Calculated properties

Ca2In2S5 (P-3m1, no. 164) by r2SCAN+rVV10 → average volume per atom 24.9 Å3/atom
Pd2B (Pnnm, no. 58), dilute Y impurity by DFT (r2SCAN) → solution energy of Y on the Pd site -0.51 eV, solution energy of Y on the Pd site at saturation 2.28 eV, misfit volume of substitutional yttrium on the palladium sublattice 11.5 Å^3, binding energy E_bind of the Y–vacancy pair (Y on the Pd sublattice) 1.13 eV
Y2Zr2N3 (C2/m, no. 12) by DFT-PBEsol → K0 160 GPa
zincblende BeTe(110) by HSE06, as a correction to r2SCAN+rVV10 → E_vac − E_VBM (HSE06) 5.65 eV, electron affinity χ calculated with HSE06 2.98 eV